ordered AlTe0.25Se0.5S0.25 (space group P3m1) (+1.6% uniaxial strain parallel to [1-100]) was studied in PBE+D3(BJ), where its V/N equals 25 Å3/atom.

Ba2SnTiO6 (space group P4/mmm) (relaxed from a Pmm2 structure) was studied in rigid-ion Morse (force field), where its E − E(P4/mmm) equals 0.00 meV atom⁻¹.